Calculated properties

Compound	Symmetry	System	Method	Remark	Result
H2 Li1 N1	-	neutral H vacancy (V_H) in a sheet, 48-atom cell, chemical potentials of the pure elements	DFT-LDA	doubtful: it includes the strain energy of another functional's geometry	formation energy 2.91 eV
Nb5 W3	P4/mmm	-	PET-OMat-S (machine-learned potential)	without LO-TO splitting	highest zone-center phonon 236 cm⁻¹
(001) Au1 Sr2 surface	Pnnm	6.7 Å thick	GGA-PBEsol	-	density of states within about 0.2 eV of the Fermi level 0.738 states/eV per atom
BaAg5Zn2	Immm	-	BLYP	-	density of states within about 0.2 eV of the Fermi level 0.403 states/eV per atom
Ag1 Ga1 Mg1 Pt1	F-43m	-	r²SCAN	-	density of states within about 0.2 eV of the Fermi level 0.287 states/eV per atom; mean Fermi velocity 11.41 10⁵ m/s
Sc1 Si1	Pnma	-	r²SCAN	-	density of states within about 0.2 eV of the Fermi level 0.464 states/eV per atom
(100) Au1 Fe2 Rh1 surface	I4/mmm	3.8 Å thick	MS-B86bl	-	work function 4.57 eV
Al3 Ba1 Ga1 O7	P63	-	TPSS	doubtful: it includes the strain energy of another functional's geometry	formation energy -2.89 eV per atom
(110) Bi1 Ga1 Ge2 surface	I-42d	4.2 Å thick	WC	-	work function 4.35 eV
Ga3 In3 Se8	R-3m	Cl incorporated on the Se sublattice (Cl_Se) (next to 2 Ga and 2 In), 1/16 substitution	r2SCAN+D3(BJ)-ATM+SOC	-	density of states within about 0.4 eV of the Fermi level 0.298 states/eV per atom
B1 Bi1 Ca1 S4	C2/m	atomically thin sheet, 2 monolayers	DFT-LDA	-	electron affinity 4.18 eV
C1 Ge1 In1 V1	R3m	atomically thin sheet, 3 monolayers	rev-vdW-DF2	-	mean distance to the nearest neighbour 2.319 Å; height between the outermost atoms 21.36 Å; mean spacing of the layers 8.207 Å